Calculated properties

* Nb16CuPt in Cmmm, +2.4% equibiaxial strain in (010): HSE06 calculated band-gap energy 0.00 eV
* Y2Mn2Ga2B in C2/m: r2SCAN a-axis lattice constant 10.43 Å, unit-cell parameter b 3.754 Å, lattice parameter c 7.097 Å, ρ_calc 6.239 g/cm^3, average nearest-neighbour interatomic distance 2.287 Å, ∠(a, c) of the conventional cell 123.0 °
* TlInF6 in R-3: SevenNet-0 (machine-learned potential) volume 16.6 Å3/atom
* HfTiP in P-62m: PBEsol (remark: doubtful: two programs disagree under PBEsol) optical extinction coefficient at a wavelength of 589 nm 3.570